Within r²SCAN+rVV10 shifted to the HSE06 gap, Rb2ZrTiS5 in Cmc21, No. 36 is found to have a calculated blueshift of the absorption onset from the bandgap of 0.10 eV, a threshold energy for direct absorption of 10 per micrometer of 2.80 eV, a direct-transition absorption coefficient α(589 nm) of 0.00 per μm and a limiting efficiency of a 0.5-micrometre-thick solar cell based on the direct absorption spectrum of 8.4 %.

Within r²SCAN, Ag2Au6Ga in Immm, No. 71 is found to have a real part of the dielectric function at 633 nm of -14 and an Im(ε) at 633 nm of 12.

Mg2RuIrSn4 in Amm2, No. 38 was studied in r²SCAN, where its elastic shear modulus equals 42.7 GPa, its E equals 112 GPa, its Poisson ratio (ν) equals 0.32, its ρ_calc equals 8.32 g/cm3, its bulk modulus equals 101 GPa and its universal anisotropic index equals 0.72.

Within r²SCAN, ScMgIn2 in Cmcm, No. 63 is found to have an unscreened Drude plasma energy of 4.22 eV, a smallest eigenvalue of the unscreened plasma frequency tensor of 4.06 eV, a lowest plasmon excitation energy of 12.28 eV, a −ε1/ε2 at 633 nm of 0.15, a solar absorptivity of the opaque material of 39 % and a luminous transmittance of a 10 nm thick film of 20 %.